Simulation summary

At the Boltzmann equation in the hybrid HSE06, with W's mass set to 140 level, tetragonal ZnMn$_2$WN$_4$ in I$\bar{4}$ (temperature: 300, mass of: W, mass: 140.0) shows an average phonon linewidth-to-frequency ratio at 300 K from the HSE06 Boltzmann transport equation with the mass of one element altered of 0.98 %, an off-diagonal share of the phonon thermal conductivity at 300 K in an HSE06 BTE calculation with the mass of one atomic species changed of 0.37 %, a proportion of heat-carrying phonon scattering due to 4-phonon interactions at 300 K (Peierls-Boltzmann equation, HSE06 hybrid functional, one element assigned a different mass) of 7.3 % and a phonon mean free path at 50% cumulative lattice thermal conductivity at 300 K (BTE, HSE06, one element's mass changed) of 152.3 nm.

According to Boltzmann equation in the hybrid HSE06, with Pt's mass set to 106.4, orthorhombic CuPtO$_2$ in Pmna (temperature: 300, mass of: Pt, mass: 106.4) has an average phonon linewidth-to-frequency ratio at 300 K from the HSE06 Boltzmann transport equation with the mass of one element altered of 0.52 %, an off-diagonal share of the phonon thermal conductivity at 300 K in an HSE06 BTE calculation with the mass of one atomic species changed of 0.20 %, a proportion of heat-carrying phonon scattering due to 4-phonon interactions at 300 K (Peierls-Boltzmann equation, HSE06 hybrid functional, one element assigned a different mass) of 9.9 % and a phonon mean free path at 50% cumulative lattice thermal conductivity at 300 K (BTE, HSE06, one element's mass changed) of 212.8 nm.

According to Boltzmann equation in the hybrid HSE06, with K's mass set to 156, monoclinic KNiO$_2$ in C2/m (temperature: 300, mass of: K, mass: 156.0) has an average phonon linewidth-to-frequency ratio at 300 K from the HSE06 Boltzmann transport equation with the mass of one element altered of 3.99 %, an off-diagonal share of the phonon thermal conductivity at 300 K in an HSE06 BTE calculation with the mass of one atomic species changed of 2.96 %, a proportion of heat-carrying phonon scattering due to 4-phonon interactions at 300 K (Peierls-Boltzmann equation, HSE06 hybrid functional, one element assigned a different mass) of 18.6 % and a phonon mean free path at 50% cumulative lattice thermal conductivity at 300 K (BTE, HSE06, one element's mass changed) of 9.1 nm.